Task: estimate the GGA-PBEsol result for the (110) surface of CuTlSe2 (I-42d) (8.3 Å film).
Answer: surface energy σ 0.35 J/m²